DFT results

r2SCAN meta-GGA predicts that LuAg$_{2}$ in #139 has a room-temperature resistivity of 7.6 μΩ-cm. r2SCAN meta-GGA gives Ba$_{2}$IrZnN in #123 (+2% [110] uniaxial strain, lateral dimensions fixed) an average nearest-neighbor distance ⟨d$_{NN}$⟩ of 2.624 Å, a shortest Ba–neighbor distance in the first coordination shell of 2.932 Å and a maximum distance from Ba to its first-shell neighbors of 2.932 Å. r²SCAN+SOC gives RbK2WS4 in I-42m (remark: doubtful: the cell and its end members may not have kept one structure) a formation energy referenced to the I-43m phases of K$_{3}$WS$_{4}$ and Rb$_{3}$WS$_{4}$ of 0.613 meV atom⁻¹. DFT (PBEsol) predicts that PdPt3 in I4/mmm has a volume per atom of 14.9 A^3/atom.